Simulation summary

Task: estimate the r²SCAN result for Mg in fcc Cu at the Σ = 11 symmetric tilt boundary, GB plane (113), rotation axis [1-10] (solute coverage of one atom per 0.85 nm²) (remark: only its sign was checked against measurements).
Answer: solute-induced change in the work of separation per solute atom in the Rice-Wang model, lowest-energy site on either fracture surface (negative = embrittling) -0.55 eV and ΔW_sep per unit area with the solute on its preferred fracture surface, at the most stable site -0.10 J/m^2